sapphire (aluminum(III) oxide), Zn_Al, charge 0, spin 1/2, about C1 symmetry, nucleus: O with 3 Al at 1.85 to 1.94 Å and 1 Zn at 2.11 Å, 2.6 Å from the atom with the most spin | DD-PBE0 on HSE06 geometries | isotropic ¹⁷O hyperfine coupling a -13.3 MHz | axial ¹⁷O hyperfine coupling b (A∥ = a + 2b) -15.4 MHz | quadrupole coupling eQVzz/h of ¹⁷O 2.89 MHz | net spin on the atom (in its Voronoi cell) 0.087 electrons
HfO2 (space group Pca21), vacancy of Hf next to a vacancy of O, charge -3, spin 1/2, on the O site with 3 Hf at a mean 2.10 Å, about C1 symmetry, nucleus: O with 2 Hf at 1.93 to 1.99 Å, 3.16 Å from the atom with the most spin | r2SCAN on HSE06 geometries (remark: the electron may be partly the host's own; in a test radical the isotropic part was over 25% off the all-electron value) | isotropic ¹⁷O hyperfine coupling a -11.8 MHz | axial ¹⁷O hyperfine coupling b (A∥ = a + 2b) -1.70 MHz
alpha-quartz silicon(IV) oxide, (P_Si + P_Si) complex, charge +1, spin 1/2, about C1 symmetry, nucleus: O with 1 P at 1.60 Å and 1 Si at 1.64 Å, 1.6 Å from the atom with the most spin | PBEsol on HSE06 geometries (remark: this charge is never the stable one) | isotropic ¹⁷O hyperfine coupling a -98.9 MHz | axial ¹⁷O hyperfine coupling b (A∥ = a + 2b) -25.3 MHz | quadrupole coupling eQVzz/h of ¹⁷O -6.00 MHz | net spin on the atom (in its Voronoi cell) 0.151 electrons
sinoite (disilicon dinitride oxide), Fe_Si, charge -2, spin 2, about C1 symmetry, nucleus: O with 1 Si at 1.56 Å and 1 Fe at 1.88 Å, 1.88 Å from the atom with the most spin | PBEsol on HSE06 geometries | isotropic ¹⁷O hyperfine coupling a -9.21 MHz | axial ¹⁷O hyperfine coupling b (A∥ = a + 2b) -1.36 MHz | quadrupole coupling eQVzz/h of ¹⁷O -2.15 MHz | net spin on the atom (in its Voronoi cell) 0.129 electrons
m-zirconium(IV) oxide, Si_Zr, charge +1, spin 1/2, about C1 symmetry, nucleus: O with 2 Zr at 2.08 to 2.12 Å and 1 O at 2.38 Å, with the most spin | PBEsol on HSE06 geometries | isotropic ¹⁷O hyperfine coupling a -23.7 MHz | axial ¹⁷O hyperfine coupling b (A∥ = a + 2b) -95.9 MHz | quadrupole coupling eQVzz/h of ¹⁷O -10.0 MHz | net spin on the atom (in its Voronoi cell) 0.649 electrons
indium gallium zinc oxide (space group P2/m, #10), Co_Ga, Ga and Zn ordered in rows, charge +1, spin 3/2, about Cs symmetry, nucleus: O with 1 Co at 1.84 Å and 3 In at 2.31 to 2.32 Å, 1.84 Å from the atom with the most spin | DD-PBE0 on HSE06 geometries (remark: the ground state is unsure) | isotropic ¹⁷O hyperfine coupling a -5.90 MHz | axial ¹⁷O hyperfine coupling b (A∥ = a + 2b) 7.22 MHz | quadrupole coupling eQVzz/h of ¹⁷O -7.06 MHz | net spin on the atom (in its Voronoi cell) -0.054 electrons